Simulation summary

1L-PtS2/1L-BiI3 by r²SCAN+rVV10 with HSE06 band edges (remark: this method failed a lab check: barrier for holes) -> VBO (BiI3 − PtS2) 0.0357 eV
1L-PtS2/1L-WS2 by r²SCAN+rVV10 with HSE06 band edges (remark: this method failed a lab check: barrier for holes) -> VBO (WS2 − PtS2) 1.03 eV
1L-Mg(OH)2/1L-Bi2Se3 by r²SCAN+rVV10 with HSE06 band edges (remark: unreliable, as it has next to no gap; this method failed a lab check: barrier for holes) -> VBO (Bi2Se3 − Mg(OH)2) -0.473 eV
1L-CaFI/1L-TiNBr by r²SCAN+rVV10 with HSE06 band edges (remark: this method failed a lab check: barrier for holes) -> VBO (TiNBr − CaFI) 0.0647 eV
1L-InOCl/1L-PbI2 by r²SCAN+rVV10 with HSE06 band edges (remark: this method failed a lab check: barrier for holes) -> VBO (PbI2 − InOCl) 1.93 eV
SnSe2 on HfS2 by r²SCAN+rVV10 with HSE06 band edges (remark: this method failed a lab check: barrier for holes) -> VBO (HfS2 − SnSe2) -0.358 eV
1L-WSe2/1L-PbI2 by r²SCAN+rVV10 with HSE06 band edges (remark: this method failed a lab check: barrier for holes) -> VBO (PbI2 − WSe2) -1.56 eV
1L-WTeS/1L-MoSeTe by r²SCAN+rVV10 with HSE06 band edges (remark: this method failed a lab check: barrier for holes) -> VBO (MoSeTe − WTeS) 0.951 eV
ZrSeS on HfNCl by r²SCAN+rVV10 with HSE06 band edges (remark: this method failed a lab check: barrier for holes) -> VBO (HfNCl − ZrSeS) -1.19 eV
1L-GeI2/1L-MoSi2N4 by r²SCAN+rVV10 with HSE06 band edges (remark: this method failed a lab check: barrier for holes) -> VBO (MoSi2N4 − GeI2) 0.259 eV
1L-MgI2/1L-MoS2 by r²SCAN+rVV10 with HSE06 band edges (remark: this method failed a lab check: barrier for holes) -> VBO (MoS2 − MgI2) 0.517 eV
LaOBr on MoSi2N4 by r²SCAN+rVV10 with HSE06 band edges (remark: this method failed a lab check: barrier for holes) -> VBO (MoSi2N4 − LaOBr) 1.94 eV
1L-HfSSe/1L-SnS by r²SCAN+rVV10 with HSE06 band edges (remark: this method failed a lab check: barrier for holes) -> VBO (SnS − HfSSe) 0.897 eV
1L-InOBr/1L-HfSSe by r²SCAN+rVV10 with HSE06 band edges (remark: this method failed a lab check: barrier for holes) -> VBO (HfSSe − InOBr) 1.74 eV
1L-InSe/1L-WS2 by r²SCAN+rVV10 with HSE06 band edges (remark: this method failed a lab check: barrier for holes) -> VBO (WS2 − InSe) 0.580 eV
1L-PtSe2/1L-ZrS2 by r²SCAN+rVV10 with HSE06 band edges (remark: this method failed a lab check: barrier for holes) -> VBO (ZrS2 − PtSe2) -1.06 eV